rhombohedral Na$_2$ZnO$_2$ in R$\bar{3}$m was studied in DFT-HSE06, where its calculated bandgap equals 0.73 eV.
ZrRuIr6 in P4/mmm was studied in MACE-MPA-0 (machine-learned potential), where its arithmetic mean of the Voigt and Reuss shear moduli equals 179.5 GPa, its polycrystalline Young's modulus (Hill) equals 453.9 GPa, its elastic constant C$_{11}$ equals 565.7 GPa, its elastic constant C$_{12}$ equals 161.7 GPa, its elastic constant C$_{13}$ equals 228.7 GPa and its elastic constant C$_{33}$ equals 520.8 GPa.
Within DFT-PBEsol, monoclinic Na$_3$Tl$_2$InO$_6$ in C2/m is found to have a frequency of the lowest Γ-point optical mode (negative values denote imaginary frequencies) of 74.06 1/cm.
hexagonal CaPdO$_3$ in P6$_3$22 was studied in DFT (LDA) (remark: doubtful: it includes the strain energy of another functional's geometry), where its ΔE$_f$ equals -1.79 eV per atom.
Within DFT (LDA), tetragonal SnGeO$_2$ in P4mm ((001)-plane biaxial strain: -4.5%, cell clamped out of plane) (remark: without LO-TO splitting) is found to have a highest optical phonon frequency at Γ of 577 1/cm.
monoclinic Al$_5$Sb$_2$As$_3$ in Cm was studied in DFT-r2SCAN, where its static relative permittivity equals 11.0.
Within DFT-HSE06, orthorhombic Cs$_2$Sn$_2$Cl$_5$I in Amm2 (under biaxial strain of -1% in the (001) plane) is found to have a calculated lowest direct band-gap energy E$_{dir}$ of 1.887 eV, an energy relative to the unstrained structure of 1.152 meV atom⁻¹ and a ⟨σ$_∥$⟩ (tension positive) of -0.494 GPa.
monoclinic SrCaCdTeO$_6$ in Cm was studied in DFT-r2SCAN, where its average of the 6 shortest interatomic distances from the Cd site equals 2.269 Å.
BaCo2Sb2 in I4/mmm was studied in DFT-r2SCAN, where its polycrystalline transverse sound velocity equals 2.123 km s⁻¹ and its Debye temperature from elastic wave velocities equals 246.5 K.
HfTaPt10 in C2/m was studied in r2SCAN+rVV10 (remark: doubtful: it includes the strain energy of another functional's geometry), where its mixing enthalpy with respect to Cmmm TaPt$_5$ and Cmmm HfPt$_5$ equals -0.103 meV atom⁻¹.
Within optPBE-vdW, orthorhombic Cd$_2$Mg$_2$S$_3$Se in Pmm2 is found to have a calculated lowest direct band-gap energy E$_{dir}$ of 1.681 eV.
Within DFT-HSE06, monoclinic BaAu$_2$SnO$_2$Se$_2$ in C2 is found to have a frequency of the lowest Γ-point optical mode (negative values denote imaginary frequencies) of 29.58 1/cm.
orthorhombic Y$_3$Au$_2$ in Cmmm (cell parameters taken from Y$_3$Cu$_2$) was studied in r2SCAN+SOC, where its calculated bandgap equals 0.00 eV.
tetragonal Ta$_4$Au in I4/m (under biaxial strain of +1% in the (110) plane) was studied in DFT-r2SCAN (remark: without LO-TO splitting), where its highest optical phonon frequency at Γ equals 182 1/cm.
Within PET-OMAD-S (machine-learned potential), TiAl3-type Pd$_3$In (under biaxial strain of +1% in the (110) plane) is found to have an energy relative to the unstrained structure of 1.929 meV atom⁻¹ and a ⟨σ$_∥$⟩ (tension positive) of 1.964 GPa.
Within r2SCAN+SOC, tetragonal NbRh$_2$Cu in P4/mmm is found to have a ΔE$_f$ of -0.42 eV per atom.
Within DFT (LDA), orthorhombic CaSn$_2$Se$_2$S in Amm2 (remark: doubtful: it includes the strain energy of another functional's geometry) is found to have a mixing enthalpy with respect to I4/mmm CaSn$_2$S$_3$ and I4/mmm CaSn$_2$Se$_3$ of 6.121 meV atom⁻¹.
TiAg3 in P63/mmc (-1% biaxial strain in the (0001) plane) was studied in PBEsol+SOC, where its average DOS within approximately ±0.2 eV of the Fermi level equals 1.068 states/eV per atom, its highest spin magnetic moment among all atomic sites equals 0.607 μB and its largest orbital moment magnitude on any atom equals 0.012 μB.
Within DFT-PBEsol, hexagonal CsZnP in P$\bar{6}$m2 (remark: doubtful) is found to have a mean clamped-ion dielectric constant of 8.588, a mean κ$_{lat}$ (T = 300 K) of 4.111 W/m-K, a κ$_L$ (⊥ c, 300 K) of 5.199 W/m-K, a c-axis lattice thermal conductivity at room temperature of 1.935 W/m-K, a direction-averaged lattice contribution to the thermal conductivity at room temperature with every element isotopically pure of 4.237 W/m-K and a direction-averaged n(0) of 2.930.
tetragonal Zr$_3$MoRu$_2$ in P4/mmm was studied in PET-OMat-S (machine-learned potential), where its frequency of the lowest Γ-point optical mode (negative values denote imaginary frequencies) equals 75.08 1/cm.
Within DFT-HSE06, PtAg3 in Pm-3m (at 2 GPa) is found to have a Fermi-surface average of v$_F$ of 10.44 10⁵ m/s.
Ag4Au2TaNbS8 in P-4m2 (-3% biaxial strain in the (001) plane, other dimensions held) was studied in DFT-PBEsol, where its energy relative to the unstrained structure equals 12.34 meV atom⁻¹ and its ⟨σ$_∥$⟩ (tension positive) equals -2.745 GPa.
Within DFT-r2SCAN, dolomite-type BaB$_2$SnO$_6$ (under biaxial strain of -0.5% in the (0001) plane) is found to have a lattice parameter a of 5.015 Å, a c of 17.75 Å, a density of 4.815 g/cm³, a ⟨d$_{NN}$⟩ of 1.576 Å, a shortest center-to-vertex distance in the Sn coordination polyhedron of 2.049 Å and a largest Sn–ligand distance in the first coordination shell of 2.049 Å.
Within DFT-r2SCAN, hexagonal Ti$_4$C$_2$SbAs in P$\bar{6}$m2 is found to have a ΔE$_f$ of -0.93 eV per atom.
Within DFT (LDA), LaMnSbO6 in P312 is found to have a highest spin magnetic moment among all atomic sites of 2.834 μB.
Within mTASK, orthorhombic BaSr$_2$CaSe$_4$ in Cmmm (under biaxial strain of +1.5% in the (010) plane) is found to have a calculated lowest direct band-gap energy E$_{dir}$ of 4.070 eV.
Ta3Ru in Cmcm was studied in r2SCAN+rVV10, where its average DOS within approximately ±0.2 eV of the Fermi level equals 0.455 states/eV per atom.
Within DFT (LDA), monoclinic RbKS$_6$ in C2/m is found to have a calculated bandgap of 0.00 eV.
trigonal Ta$_2$ZrCN$_2$ in P3m1 was studied in DFT-PBEsol, where its average DOS within approximately ±0.2 eV of the Fermi level equals 0.388 states/eV per atom, its arithmetic mean of the Voigt and Reuss shear moduli equals 169.8 GPa, its polycrystalline Young's modulus (Hill) equals 431.5 GPa, its elastic constant C$_{11}$ equals 528.3 GPa, its elastic constant C$_{12}$ equals 178.3 GPa and its elastic constant C$_{13}$ equals 234.6 GPa.
rhombohedral Al$_2$Cu$_3$Ge in R$\bar{3}$m was studied in DFT-HSE06, where its average DOS within approximately ±0.2 eV of the Fermi level equals 0.287 states/eV per atom.
Within PET-OMat-S (machine-learned potential), trigonal Ru$_2$W$_3$CN$_4$ in P3m1 is found to have a volume of 10.6 Å3/atom.
β-Si$_3$N$_4$ (-0.75% uniaxial strain parallel to [11$\bar{2}$0]) was studied in r2SCANh, where its calculated bandgap equals 5.73 eV. Experiment gives unstrained Si3N4 (amorphous) a band gap of 5.0 eV (approximate value).